crystal & space group & system & functional & remark & result \\
\hline
Si-I & - & Al interstitial defect (Al$_{\mathrm{i}}$), charge +2, spin 1/2, about Td symmetry, nucleus: Al with 10 Si at 2.48 to 2.77 Å, part of the defect and with the most spin & HSE06 & the isotropic part lacks core polarization & isotropic ²⁷Al hyperfine coupling a 1392 MHz; axial ²⁷Al hyperfine coupling b (A∥ = a + 2b) 0.00 MHz \\
CaAg & Cmcm & - & LAK & not checked against measurements & product ρλ of resistivity and mean free path (constant mean free path, along a) 16.4 ×10⁻¹⁶ Ω m²; product ρλ of resistivity and mean free path (constant mean free path, along b) 14.8 ×10⁻¹⁶ Ω m²; product ρλ of resistivity and mean free path (constant mean free path, along c) 10.1 ×10⁻¹⁶ Ω m²; product ρλ of resistivity and mean free path (constant mean free path, averaged over directions) 13.2 ×10⁻¹⁶ Ω m² \\